Cu$_{2}$IrY$_{2}$ (C2/m, #12), 193Ir Mössbauer spectrum by r2SCAN → quadrupole splitting (QS) at the Ir site -3.11 mm/s, principal EFG component V$_{zz}$ at the Ir site -18.9 ×10²¹ V/m², quadrupole asymmetry parameter for iridium 0.63
AuNiV$_{2}$ (P4/mmm, #123), 197Au Mössbauer spectrum by r2SCAN → quadrupole splitting (QS) at the Au site -1.21 mm/s, principal EFG component V$_{zz}$ at the Au site -11.4 ×10²¹ V/m², quadrupole asymmetry parameter for gold 0.00
Sc4Rh2AuIn (R-3m), 197Au Mössbauer spectrum by r2SCAN → quadrupole splitting (QS) at the Au site 0.38 mm/s, principal EFG component V$_{zz}$ at the Au site 3.57 ×10²¹ V/m², quadrupole asymmetry parameter for gold 0.00
KZnAuTe2 (Cmme), 197Au Mössbauer spectrum by r²SCAN+rVV10 → quadrupole splitting (QS) at the Au site -4.66 mm/s, principal EFG component V$_{zz}$ at the Au site -41.2 ×10²¹ V/m², quadrupole asymmetry parameter for gold 0.64